Compound  Case  Method  Remark  Segregation energy relative to a substitutional site in bulk W (negative = favorable segregation) [eV]
Cu solute atom in the [001]-tilt Σ5 (210) symmetric grain boundary of bcc W  W substitutional site, 1.0 Å off the boundary plane, 1 solute/0.90 nm²  DFT (r2SCAN)  this method missed its lab check  -0.96